{"formula": "strontium palladium lithium arsenide Sr2PdLiAs2", "sg": "#187", "xc": "PET-MAD-S 1.6 (machine-learned potential)", "mean atomic volume [Å³/atom]": 23.6}
{"formula": "Cu2Bi intermetallic", "sg": "#194", "xc": "DFT (PBEsol)", "mean atomic volume [Å³/atom]": 17.3}
{"formula": "full-Heusler ZrCo2Ga", "case": "-2% biaxial strain in the (001) plane", "xc": "rMS-RPBEl", "net magnetic moment μ [μB per atom]": 0.25}
{"formula": "hemusite (Cu6SnMoS8)", "xc": "MACE-MPA-0 (machine-learned potential)", "G_Hill [GPa]": 20.24, "Young's modulus E in the Hill approximation [GPa]": 54.09, "c11 [GPa]": 72.54, "c12 [GPa]": 46.14, "c44 [GPa]": 26.96, "Poisson's ratio (Voigt–Reuss–Hill average)": 0.336}
{"formula": "FeInPb intermetallic", "sg": "#46", "xc": "mBEEF", "electronic density of states near the Fermi level (within about 0.2 eV) [states/eV per atom]": 0.481, "spin polarisation of the electronic states near the Fermi level [%]": -30.16, "max. atomic spin moment m_s [Bohr magnetons]": 2.652}
{"formula": "tantalum vanadium nitride Ta2V3N5", "sg": "#187", "xc": "PBEsol+DMFT", "largest lasting magnetic moment of any d shell in the paramagnetic regime [Bohr magnetons]": 0.068, "largest instantaneous d-shell magnetic moment [Bohr magnetons]": 1.673, "ratio of the quasiparticle effective mass to the band mass": 1.167}
{"formula": "magnesium vanadium oxide MgV2O5", "sg": "#63", "case": "at 3 GPa", "xc": "DFT (r2SCAN)", "net magnetic moment μ [μB per atom]": 0.25}
{"formula": "calcium hafnium nitride CaHfN2", "sg": "#74", "case": "P-1 order", "xc": "hybrid DFT (HSE06)", "remark": "doubtful: it includes the strain energy of another functional's geometry", "formation enthalpy [eV atom⁻¹]": -1.53}
{"formula": "vanadium molybdenum oxide V2MoO8", "sg": "#35", "case": "+1% biaxial strain in the (010) plane", "xc": "DFT (r2SCAN)", "distance from vanadium to the furthest atom in its first coordination sphere [Å]": 1.989, "perpendicular strain ε_⊥ along the (010) normal [%]": -0.552}
{"formula": "PbSi4O9", "sg": "#5", "xc": "r2SCAN+rVV10", "formation enthalpy [eV atom⁻¹]": -2.78}
{"formula": "In2AlPAs2", "sg": "#6", "case": "+2% uniaxial strain along [001]", "xc": "DFT (r2SCAN)", "m_h* (harmonic average over directions) [m_e]": 0.149, "strain energy [meV per atom]": 3.640, "applied uniaxial stress (σ > 0 for tension) [GPa]": 2.297}
{"formula": "Hg2Cd3S3Se2", "sg": "#160", "xc": "hybrid DFT (HSE06)", "calculated minimum direct band gap [eV]": 0.948}